DFT results

At the ωB97X-D3(BJ) level, the product complex of the gas-phase oxygen transfer IrCl3 + N2O → IrOCl3 + N2 (triplet) shows an excess of spin-up over spin-down electrons on the first reactant's atoms of 1.49. At the ωB97X-D3(BJ) level, the reactant complex of the gas-phase ligand exchange IrF6 + Al(N(CH3)2)3 → Ir(N(CH3)2)F5 + Al(N(CH3)2)2F (quartet) (remark: spin-contaminated) shows an excess of spin-up over spin-down electrons on the first reactant's atoms of 1.01.